Computed values

A Zn atom (bonded to 3 O at 1.86 to 1.88 Å) in amorphous InZnO_x (In/Zn = 1/5) (defect-free, quenched sample 6) was studied in r²SCAN (remark: such values missed their lab check; a learned potential made the glass), where its zinc-67 quadrupolar coupling C_Q equals 55.4 MHz and its EFG asymmetry parameter η equals 0.17.
A Zn atom (with a share of the trapped electrons; neighbours O at 2.03, 2.04 and 2.13 Å; nearest metal Zn at 2.61 Å; 2.01 Å from the defect) at an O vacancy holding one H (charge -1; as H on metal; the missing O was bonded to 4 Zn; nearest metals Zn at 1.9 Å, Zn at 2.0 Å, Zn at 2.1 Å, Zn at 2.2 Å and Zn at 3.4 Å) in amorphous Ga-Zn oxide (Ga:Zn = 1:5) was studied in LAK on r2SCAN geometries (remark: such values missed their lab check; a learned potential made the glass; it may ionize in a larger cell; metals trap two of the electrons, and in HSE06 such forms are almost never as stable as charge +1), where its zinc-67 quadrupolar coupling C_Q equals 17.5 MHz and its EFG asymmetry parameter η equals 0.81.
Within HSE06 on r2SCAN geometries, a Zn atom (bonded to 4 O; 3.79 Å from the defect) at an O vacancy holding two H (charge 0; as two H on metals; the missing O was bonded to 4 Zn; nearest metals Zn at 1.8 Å, Zn at 2.1 Å, Zn at 2.4 Å, Zn at 2.8 Å and Ga at 3.4 Å) in amorphous In-Ga-Zn-O (In:Ga:Zn = 1:3:6) (remark: such values missed their lab check; a learned potential made the glass) is found to have a zinc-67 quadrupolar coupling C_Q of 17.7 MHz.
Within r²SCAN, a Zn atom (bonded to 4 O; to 5 O without the defect; 3.78 Å from the defect) at interstitial H (charge -1; as H on metal; nearest metals Ga at 1.5 Å, Zn at 2.1 Å, Ga at 2.7 Å, Zn at 2.9 Å and Ga at 3.1 Å) in amorphous GaZnO_x (Ga/Zn = 1/1) (remark: such values missed their lab check; a learned potential made the glass; usually not the lowest form at this charge) is found to have a zinc-67 quadrupolar coupling C_Q of 41.1 MHz and an EFG asymmetry parameter η of 0.69.
A Zn atom (bonded to 4 O; 3.77 Å from the defect) at interstitial H (charge -1; as H on metal; nearest metals Zn at 1.7 Å, Zn at 1.8 Å, Zn at 1.9 Å, Ga at 3.5 Å and In at 3.5 Å) in amorphous In-Ga-Zn-O (In:Ga:Zn = 2:1:3) was studied in LAK on r2SCAN geometries (remark: such values missed their lab check; a learned potential made the glass; usually not the lowest form at this charge; includes a lasting rearrangement of the glass), where its zinc-67 quadrupolar coupling C_Q equals -26.4 MHz.
A Zn atom (bonded to 4 O; 2.82 Å from the defect) at interstitial H (charge +1; as a hydroxyl; nearest metals In at 2.6 Å, In at 2.6 Å, In at 2.6 Å, In at 2.7 Å and Zn at 2.8 Å) in amorphous InZnO_x (In/Zn = 2/1) was studied in HSE06 on r2SCAN geometries (remark: such values missed their lab check; a learned potential made the glass; includes a lasting rearrangement of the glass), where its zinc-67 quadrupolar coupling C_Q equals -12.0 MHz.
A Zn atom (bonded to 4 O at 1.90 to 2.00 Å) in amorphous InZnO_x (In/Zn = 1/2) (defect-free, quenched sample 6) was studied in HSE06 on r2SCAN geometries (remark: such values missed their lab check; a learned potential made the glass), where its zinc-67 quadrupolar coupling C_Q equals 25.3 MHz.
Within r²SCAN, a Zn atom (bonded to 4 O; 2.51 Å from the defect) at interstitial H (charge +1; as a hydroxyl; nearest metals Ga at 2.4 Å, Zn at 2.5 Å, Zn at 2.6 Å, Zn at 2.8 Å and Ga at 2.9 Å) in amorphous GaZnO_x (Ga/Zn = 1/2) (remark: such values missed their lab check; a learned potential made the glass; includes a lasting rearrangement of the glass) is found to have a zinc-67 quadrupolar coupling C_Q of -24.9 MHz and an EFG asymmetry parameter η of 0.37.
A Zn atom (bonded to 4 O; 3.92 Å from the defect) at an O vacancy (charge +2; the missing O was bonded to 1 In, 1 Ga and 1 Zn; nearest metals Zn at 2.5 Å, In at 2.8 Å, Ga at 2.9 Å, Ga at 3.2 Å and Zn at 3.3 Å) in amorphous In-Ga-Zn oxide (In:Ga:Zn = 1:2:1) was studied in HSE06 on r2SCAN geometries (remark: such values missed their lab check; a learned potential made the glass; the sign means little, as η is near 1), where its zinc-67 quadrupolar coupling C_Q equals -19.6 MHz.
A Zn atom (neighbours O at 1.90, 1.97, 1.99 and 2.09 Å; nearest metal Ga at 2.93 Å; 3.14 Å from the defect) at interstitial H (charge +1; as a hydroxyl; nearest metals Zn at 2.4 Å, Ga at 2.6 Å, Zn at 2.6 Å, Zn at 2.7 Å and In at 2.8 Å) in amorphous In-Ga-Zn-O (In:Ga:Zn = 5:1:6) was studied in HSE06 on r2SCAN geometries (remark: such values missed their lab check; a learned potential made the glass), where its zinc-67 quadrupolar coupling C_Q equals 34.6 MHz and its EFG asymmetry parameter η equals 0.65.
A Zn atom (bonded to 4 O; 3.10 Å from the defect) at interstitial H (charge -1; as H on metal; nearest metals Ga at 1.7 Å, In at 1.8 Å, Zn at 3.0 Å, In at 3.0 Å and Zn at 3.1 Å) in amorphous In-Ga-Zn oxide (In:Ga:Zn = 2:1:2) was studied in HSE06 on r2SCAN geometries (remark: such values missed their lab check; a learned potential made the glass; usually not the lowest form at this charge; includes a lasting rearrangement of the glass), where its zinc-67 quadrupolar coupling C_Q equals 21.4 MHz.
Within r²SCAN, a Zn atom (bonded to 4 O; 2.57 Å from the defect) at an O vacancy (charge 0; the missing O was bonded to 4 Zn; nearest metals Zn at 1.2 Å, Zn at 1.5 Å, Zn at 2.6 Å, Zn at 3.0 Å and Zn at 3.0 Å) in amorphous InZnO_x (In/Zn = 1/3) (remark: such values missed their lab check; a learned potential made the glass; it may ionize in a larger cell; includes a lasting rearrangement of the glass) is found to have a zinc-67 quadrupolar coupling C_Q of 23.4 MHz and an EFG asymmetry parameter η of 0.54.
Within HSE06 on r2SCAN geometries, a Zn atom (bonded to 5 O; 3.64 Å from the defect) at interstitial H (charge +1; as a hydroxyl; nearest metals Zn at 2.6 Å, In at 2.6 Å, Ga at 2.6 Å, In at 2.7 Å and Zn at 2.8 Å) in non-crystalline InGaZnO4 (remark: such values missed their lab check; a learned potential made the glass; includes a lasting rearrangement of the glass) is found to have a zinc-67 quadrupolar coupling C_Q of -24.1 MHz.
A Zn atom (bonded to 4 O; 3.74 Å from the defect) at interstitial H (charge -1; as a hydroxyl; nearest metals Zn at 2.3 Å, Ga at 2.4 Å, Ga at 2.5 Å, Ga at 2.7 Å and Ga at 2.8 Å) in amorphous Ga-Zn oxide (Ga:Zn = 2:1) was studied in HSE06 on r2SCAN geometries (remark: such values missed their lab check; a learned potential made the glass; metals trap two of the electrons; includes a lasting rearrangement of the glass), where its zinc-67 quadrupolar coupling C_Q equals 21.6 MHz.
Within LAK on r2SCAN geometries, a Zn atom (bonded to 4 O; 3.67 Å from the defect) at an O vacancy (charge +2; the missing O was bonded to 1 Ga and 3 Zn; nearest metals Zn at 1.7 Å, Zn at 2.4 Å, Ga at 2.4 Å, Zn at 3.0 Å and Ga at 3.3 Å) in amorphous In-Ga-Zn oxide (In:Ga:Zn = 1:1:2) (remark: such values missed their lab check; a learned potential made the glass; includes a lasting rearrangement of the glass) is found to have a zinc-67 quadrupolar coupling C_Q of -19.5 MHz.